| Formula | Space group | Case | measured | Theory | Remark | Result |
|---|---|---|---|---|---|---|
| Ga3AlAs2Sb2 | P3m1 | - | - | LDA | doubtful: it includes the strain energy of another functional's geometry | formation energy -0.21 eV/atom |
| ZnAu$_{3}$Sc$_{2}$Mg$_{2}$ | P$\bar{4}$m2, #115 | - | - | PBEsol | - | bulk modulus 99 GPa |
| CdN6 | C2 | at 15 GPa | - | DD-r2SCANH | - | computed smallest direct gap 3.447 eV |
| IrTaSi | F$\bar{4}$3m, #216 | under uniaxial strain of -4.5% in the [111] direction | - | DSH | - | computed smallest direct gap 1.678 eV |
| Sn$_{3}$Cd$_{2}$O$_{8}$ | C2/m, #12 | at p = 1.5 GPa | - | PBEsol | doubtful | static dielectric constant 10.7 |
| Sn$_{3}$TeSe$_{5}$ | R3, #146 | biaxially strained by +1.5% in the (0001) plane, cell otherwise fixed | - | DD-r2SCANH | - | computed smallest direct gap 1.192 eV |
| SnInNaO$_{4}$ | I$\bar{4}$, #82 | - | - | PBEsol | - | mean electron effective mass 0.38 m_e |
| CoVSi | F$\bar{4}$3m, #216 | biaxially strained by +2.4% in the (001) plane, cell otherwise fixed | - | PBEsol | without LO-TO splitting | highest zone-center phonon frequency 355 cm-1 |
| Cd$_{2}$PbSSe$_{2}$ | P3m1, #156 | - | - | r2SCAN-L | - | volume 24.3 Å³/atom |
| VMgGe | P4/nmm, #129 | at p = 2 GPa | - | PET-MAD-S 1.6 (machine-learned potential) | - | lowest optical phonon at the zone centre (negative if imaginary) 133.6 cm⁻¹ |
| TeI3 | Cm | - | - | HSE06+D3 | - | lowest optical phonon at the zone centre (negative if imaginary) 10.20 cm⁻¹ |
| MoTiGeC$_{3}$ | P3m1, #156 | (0001)-plane biaxial strain: -1.6% | - | PET-MAD-S 1.6 (machine-learned potential) | - | energy relative to the unstrained cell 5.143 meV/atom; mean in-plane stress, positive in tension -4.395 GPa |
| Zn$_{2}$HgCdS$_{4}$ | P$\bar{4}$2m, #111 | - | - | SOGGA | - | hole mass (harmonic mean over directions) 0.251 m_e |
| Hf2Si | I4/mcm | -1.2% biaxial strain in the (001) plane | - | PET-OMAD-S (machine-learned potential) | - | lowest optical phonon at the zone centre (negative if imaginary) 95.62 cm⁻¹ |
| ordered In$_{0.5}$Ga$_{0.5}$N | P3m1, #156 | under uniaxial strain of -2% in the [0001] direction | - | PBEsol | - | lowest optical phonon at the zone centre (negative if imaginary) 105.7 cm⁻¹ |
| KPO$_{3}$ | R3m, #160 | - | - | PBEsol | - | hole mass (harmonic mean over directions) 2.924 m_e; shear modulus (Hill average) 5.04 GPa; Young's modulus (Hill average) 13.40 GPa; elastic constant C11 37.51 GPa; elastic constant C12 9.99 GPa |
| AlAuS$_{2}$ | P4$_{2}$/m, #84 | - | - | LDA | doubtful: it includes the strain energy of another functional's geometry | formation energy -0.69 eV/atom |
| AlPt$_{2}$Fe$_{2}$ | C2/m, #12 | - | - | PBEsol | - | net magnetic moment 1.11 μB/atom |
| K$_{3}$F$_{2}$Br | Immm, #71 | - | - | SG4 | - | formation energy -2.32 eV/atom |
| Ga$_{4}$InP$_{2}$As$_{3}$ | R3m, #160 | at p = 4 GPa | - | r²SCAN | - | lowest optical phonon at the zone centre (negative if imaginary) 42.00 cm⁻¹ |
| Sn$_{2}$Cu$_{2}$NiCo$_{3}$ | Fmmm, #69 | - | - | PBEsol | - | net magnetic moment 0.16 μB/atom |
| Lu$_{4}$S$_{4}$TeSe | C2/m, #12 | - | - | WC | - | volume 26.0 Å³/atom |
| AlBNP | Pmc21 | +3% biaxial strain in the (100) plane | - | r²SCAN | - | energy relative to the unstrained cell 23.50 meV/atom; mean in-plane stress, positive in tension 10.54 GPa |
| Pt$_{2}$BaAs | I$\bar{4}$2d, #122 | under uniaxial strain of -3% in the [110] direction | - | PET-OMat-S (machine-learned potential) | - | volume 28.4 Å³/atom |
| InLuLiCa | F$\bar{4}$3m, #216 | - | - | optB86b-vdW | - | formation energy -0.25 eV/atom |
| Zn5Se4Te | I-4m2 | -2% biaxial strain in the (100) plane | - | r²SCAN | without LO-TO splitting | highest zone-center phonon frequency 239 cm-1 |
| Zn$_{2}$LiNaCs$_{2}$O$_{4}$ | Cm, #8 | - | - | MACE-MPA-0 (machine-learned potential) | - | formation energy -1.46 eV/atom |
| CdZn3Se3Te | P3m1 | - | - | optPBE-vdW | - | shear modulus (Hill average) 18.53 GPa; Young's modulus (Hill average) 49.09 GPa; elastic constant C11 70.09 GPa; elastic constant C12 35.55 GPa; elastic constant C13 28.80 GPa; elastic constant C33 95.52 GPa |
| Pd$_{4}$S | P$\bar{4}$2$_{1}$c, #114 | [110] axis strained by +2%, remaining dimensions unchanged | - | PBEsol | - | density of states within about 0.2 eV of the Fermi level 0.531 states/eV per atom; energy relative to the unstrained cell 4.302 meV/atom; uniaxial stress, positive in tension 4.572 GPa |
| PbSrF$_{6}$ | P312, #149 | - | - | PBEsol | - | static dielectric constant 6.3 |
| Bi$_{2}$AgCuO$_{4}$ | C2/m, #12 | - | - | PBEsol | - | transverse speed of sound in a polycrystal 1.566 km/s; elastic Debye temperature 203.6 K |
| Mn$_{2}$As | P4/nmm, #129 | - | ordered moment 3.5 μB (Cu2Sb (C38) type, for Mn, 298 K, B site, neutron diffraction) | LAK | - | density of states within about 0.2 eV of the Fermi level 0.547 states/eV per atom; spin polarisation near the Fermi level -24.21 %; largest spin moment on one atom 4.002 μB |